First-principles data

gas-phase dissociation MgMe⁺ → Mg + CH3⁺ by ωB97M-V//ωB97X-D3(BJ) (remark: not checked against measurements) → D(0 K) 4.13 eV
FeBr(CO)3⁺ → Fe(CO)3⁺ + Br (gas phase) by ωB97M-V//ωB97X-D3(BJ) (remark: not checked against measurements; far from the other functionals) → D(0 K) 2.23 eV
gas-phase dissociation Mo(CF3)F5⁺ (rearranged) → MoF5 + CF3⁺ by ωB97M-V//ωB97X-D3(BJ) (remark: not checked against measurements) → D(0 K) 1.59 eV
gas-phase dissociation AsH2(OiPr)⁻ → AsH(OiPr) + H⁻ by ωB97M-V//ωB97X-D3(BJ) (remark: not checked against measurements; the ion is at best metastable) → D(0 K) 1.82 eV